* BaSr₂FeSn₂O₉ (P3̄m1, no. 164): DFT-HSE06 magnetic moment per atom 0.3 μB/atom
* Sc2Fe2CSn2 (C2/m): vdW-DF magnetic moment per atom 0.7 μB/atom
* ErH3O3 (P63/m), (0001) surface, 5.2 Å film: DFT-r2SCAN (remark: not the ground state) magnetic moment per atom 0.4 μB/atom
* copper tungsten oxide CuWO₄ (P2₁/c, no. 14): N12 (remark: not the ground state) magnetic moment per atom 0.2 μB/atom